Calculated properties

DFT-HSE06 run on monoclinic hafnia, C_O-Li_i complex (remark: C_O–Li_i(+5) may not be converged) finished: total magnetisation (charge state +5) = 0 Bohr magnetons
r2SCAN with HSE06 band edges run on fresnoite (Ba2O8Si2Ti), V_Ba (remark: further charges may be stable) finished: number of unpaired electrons in the 0 charge state = 0.00, number of unpaired electrons in the -1 charge state = 1, number of unpaired electrons in the -2 charge state = 0.00